Simulation summary

1. TaPt in Pmma, (110) surface, 8.7 Å film: GGA-PBEsol vacuum work function 4.53 eV
2. TaNb2Ru5 in Pbam, (100) surface, 5.4 Å film: DFT-LDA vacuum work function 4.09 eV
3. YbCuSb in P63mc, (11-20) surface plane, 8.9 Å thick: GGA-PBEsol average nearest-neighbor distance ⟨d_NN⟩ 2.682 Å, film thickness (nucleus to nucleus) 6.894 Å, minimum distance between any two atoms 2.605 Å
4. RhSn2 in I4/mcm: DFT-LDA N(E) within ~0.4 eV of E_F 0.414 states/eV per atom